{"formula": "V_O–N complex near the a-SiO2/β-Ga2O3(-201) interface", "case": "1.0 Å into the β-Ga2O3 from interface 1", "xc": "TASK", "remark": "one site in one model; a metastable level in HSE06; the passivant doesn't stay bonded at the defect; the defect moves or rebonds away from this site; includes a wider rearrangement of the stack; the same calculation in HSE06 missed its lab check", "thermodynamic transition level ε(+4/+3) relative to the β-Ga2O3 VBM [eV]": 1.31}
{"formula": "N on O's site with added H near the interface of amorphous Al2O3 on β-Ga2O3(-201)", "case": "5.9 Å into the β-Ga2O3 from interface 1", "xc": "DFT (r2SCAN)", "remark": "one site in one model; its depth differs with its charge; the same calculation in HSE06 missed its lab check", "thermodynamic transition level ε(+1/0) relative to the β-Ga2O3 VBM [eV]": 0.52}